Ga2PdPtCa(100) (No. 129), 8.2 Å film / DFT (r2SCAN) / electronic DOS in a window of about ±0.2 eV centered on the Fermi energy 0.418 states/eV per atom
TiCo2Si, (110) film, about 8 Å thick, with Rh for the outermost Co / hybrid DFT (HSE06) (remark: doubtful) / electronic DOS in a window of about ±0.2 eV centered on the Fermi energy 0.260 states/eV per atom / largest local spin magnetic moment μ_spin 1.537 μB
Cu2MgBa(11-20) (No. 166), 9.0 Å film / HSE12s / electronic DOS in a window of about ±0.2 eV centered on the Fermi energy 0.521 states/eV per atom
Ir8Mo(100) (No. 139), 16.3 Å film / SG4 / electronic DOS in a window of about ±0.2 eV centered on the Fermi energy 0.960 states/eV per atom
W2TaTi(110) (No. 216), 4.5 Å film / HSE12s+SOC / electronic DOS in a window of about ±0.2 eV centered on the Fermi energy 1.135 states/eV per atom
InAg2Zr(110) (No. 99), 9.0 Å film / DFT (r2SCAN) / electronic DOS in a window of about ±0.2 eV centered on the Fermi energy 0.773 states/eV per atom
LuPo (Fm-3m) / OFR2 / electronic DOS in a window of about ±0.2 eV centered on the Fermi energy 0.708 states/eV per atom / mean carrier speed at the Fermi energy 6.638 10⁵ m/s
CuRh8(110) (No. 139), 16.9 Å film / r2SCAN+SOC / electronic DOS in a window of about ±0.2 eV centered on the Fermi energy 1.626 states/eV per atom